Computed values

Si(111) covered by 1 ML F (one per top Si atom), etch step (*Si)3Si• + C2F6(g) → (*Si)3SiF + CF3(CF2)(g) (the dangling bond taking F from C2F6), 1.15 nm² cell by transition-state theory on RPBE//r²SCAN+rVV10 (remark: r2SCAN+rVV10 missed its lab check on barriers; semilocal DFT tends to lower or remove radicals' barriers) -> log10 r (r in s⁻¹ per free site) from the gas phase at 1 Torr, 25 °C -14.7, log10 r (r in s⁻¹ per free site) from the gas phase at 1 Torr, 250 °C -7.3, log10 r (r in s⁻¹ per free site) from the gas phase at 1 Torr, 600 °C -3.1